Computed values

RPBE gives HfNbO4 [P-4m2] (remark: doubtful) a DOS near EF (about ±0.4 eV) of 0.524 states/eV per atom.
PW91 predicts that Ga substituting for Fe in a sheet of FeI2 (under +0.5% of biaxial strain in its plane, 14.3% Ga) (remark: not the ground state; doubtful: the average over energy may be far from the value at the Fermi level itself, and can even change the other way) has a DOS near EF (about ±0.4 eV) of 0.827 states/eV per atom.
r2SCAN meta-GGA predicts that hexagonal NbTa2N3 [P-62c, #190] has a DOS near EF (about ±0.4 eV) of 0.095 states/eV per atom.
DFT-LDA predicts that cubic SrCuH3 [Pm-3m, #221] (remark: doubtful) has a DOS near EF (about ±0.4 eV) of 0.047 states/eV per atom.